Crystal & Space group & Theory & Average interband dielectric loss factor ε″ over the 800–2500 nm band \\
\hline
AgIn$_2$Ni$_2$ & P4/mbm, tetragonal & r2SCAN & 18 \\
Pd8Cu2Si & C2/m & r2SCAN & 45 \\
MoNTi & P4/nmm, tetragonal & r2SCAN & 30 \\
Ir$_4$Rh$_3$ & I4/mmm, tetragonal & r2SCAN & 69 \\
Ge$_4$Rh$_6$Sc & P$\bar{6}$m2, hexagonal & r2SCAN & 39 \\
EuHg$_2$In & Fm$\bar{3}$m, cubic & r2SCAN & 56 \\
Ge$_2$IrY$_2$ & C2/m, monoclinic & r2SCAN & 24 \\
Cu2Sb-type AsFeMn & - & r2SCAN & 25 \\
Ag$_7$F$_2$S$_2$ & C2/m, monoclinic & r2SCAN & 2.3 \\
Hf2WPd & P4/mmm & r2SCAN & 34 \\
Cu$_2$Ga$_4$Hf$_3$ & C2/m, monoclinic & r2SCAN & 26 \\
PtRh$_6$W$_5$ & Immm, orthorhombic & r2SCAN & 71 \\